Calculated properties

Q: What does DFT-r2SCAN give for S at the Σ5 (310)[001] symmetric tilt grain boundary in fcc Cu (1.24 solute atoms per nm²) (remark: this method missed its lab check)?
A: The segregation energy at the most stable site, relative to the most stable site in bulk Cu (negative = bound) is -1.03 eV.